Computed values

r2SCAN+SOC gives holes in Ag2PdO2 (silver palladium oxide) in #71 (remark: The undoped crystal's own electrons and holes change the coefficient by 10 μV/K or more up to 10¹⁸ per cm³ at 300 K, up to 10²⁰ at 600 K and up to 10²⁰ at 900 K, and the second set's often at heavier doping and lower temperature too. Those values, of which some even have their sign reversed, hang on the gap, and on giving electrons and holes the same relaxation time. r2SCAN usually makes a gap too narrow. HSE06 gives these bands a gap of 1.10 eV) a maximum PF/τ at 300 K of 16 ×10¹⁰ W/(m K² s), a maximum PF/τ at 600 K of 41 ×10¹⁰ W/(m K² s) and a maximum PF/τ at 900 K of 65 ×10¹⁰ W/(m K² s). HSE06 hybrid DFT gives electrons in PrCuSn in P63/mmc a thermopower at 600 K for a doping level of 1e+18 cm⁻³ of -15 μV/K, a thermopower at 600 K for a doping level of 1e+19 cm⁻³ of -15 μV/K, a thermopower at 600 K for a doping level of 1e+20 cm⁻³ of -15 μV/K and a thermopower at 600 K for a doping level of 1e+21 cm⁻³ of -18 μV/K. r2SCAN meta-GGA predicts that BaBi2O6 in P-31m has a dν/dP of the highest-wavenumber mode of 6.1 cm-1/GPa, a mode Grüneisen parameter of the highest-frequency phonon of 0.74, a minimum Grüneisen coefficient of vibrational modes with wavenumbers of at least 50 cm-1 of -0.5 and a bulk modulus of elasticity of 70 GPa. HSE06+SOC predicts that holes in elpasolite Cs2KScCl6 has a thermopower at 900 K for a doping level of 1e+18 cm⁻³ of 831 μV/K, a thermopower at 900 K for a doping level of 1e+19 cm⁻³ of 632 μV/K, a thermopower at 900 K for a doping level of 1e+20 cm⁻³ of 434 μV/K and a thermopower at 900 K for a doping level of 1e+21 cm⁻³ of 236 μV/K. r2SCAN meta-GGA gives Ca2GaRhO5 (calcium gallium rhodium oxide) in #36 (at T = 600 K) a κ_L of 3.5 W m⁻¹ K⁻¹, an isotopically pure κ_ph of 3.5 W m⁻¹ K⁻¹, a κ_lat (grain size 100 nm) of 3.1 W m⁻¹ K⁻¹, a lattice thermal diffusivity of 1.1 mm²/s, a constant-volume heat capacity of 3.30 MJ/(m³ K) and a heat-capacity-weighted anharmonic linewidth (% of frequency) of 4.5. HSE06+SOC predicts that electrons in Li3AlN2 (lithium aluminum nitride) in #206 has a thermopower at 300 K for a doping level of 1e+18 cm⁻³ of -464 μV/K, a thermopower at 300 K for a doping level of 1e+19 cm⁻³ of -270 μV/K, a thermopower at 300 K for a doping level of 1e+20 cm⁻³ of -106 μV/K and a thermopower at 300 K for a doping level of 1e+21 cm⁻³ of -26 μV/K. r2SCAN+rVV10 gives BiGaAlSe4 (bismuth gallium aluminum selenide) in #126 (at T = 600 K) a median mean free path of heat-carrying phonons of 37 nm, a v_median of heat-carrying phonons of 1.7 km/s and a κ-weighted median phonon relaxation time of 21 ps. HSE06+SOC predicts that electrons in SrO3 in Aea2 has a thermopower at 600 K for a doping level of 1e+18 cm⁻³ of -608 μV/K, a thermopower at 600 K for a doping level of 1e+19 cm⁻³ of -411 μV/K, a thermopower at 600 K for a doping level of 1e+20 cm⁻³ of -221 μV/K and a thermopower at 600 K for a doping level of 1e+21 cm⁻³ of -86 μV/K.